First-principles data

When LuSi2TaO8 [I-4m2] is calculated with PET-OMAD-S (machine-learned potential), the compression modulus is 217 GPa.
When cubic Zr3Ga [Pm-3n, #223] (on the lattice of Ti3Ga) is calculated with MS-B86bl, the calculated band-gap energy is 0.00 eV.
We ran r²SCAN on cubic Ba2HfMnO6 [Fm-3m, #225] (remark: not the ground state) and found that its calculated density is 7.689 g/cm³, its average nearest-neighbour interatomic distance is 2.134 Å, its length of lattice vector a is 8.051 Å and its Hf-site bond length averaged over the 6 nearest neighbours is 2.089 Å.
When tetragonal Li3CuCl4 [I-42m, #121] is calculated with GGA-PBEsol, the calculated density is 2.389 g/cm³, the average nearest-neighbour interatomic distance is 2.318 Å, the length of lattice vector a is 5.399 Å, the length of lattice vector c is 10.78 Å and the Li-site bond length averaged over the 4 nearest neighbours is 2.350 Å.
When tetragonal SrBaZnN2 [I4mm, #107] is calculated with MS1, the electron effective mass m* is 0.77 m_e.
When orthorhombic ordered In0.75Al0.25Sb0.25P0.75 [Pmm2, #25] is calculated with MS2, the calculated band-gap energy is 0.90 eV.
When orthorhombic CoAl3 [Cmcm, #63] is calculated with PET-OMAD-S (machine-learned potential), the compression modulus is 129 GPa.
We ran GGA-PBEsol on Ti2CN [Cmc21] and found that its heat of formation is -0.89 eV atom⁻¹.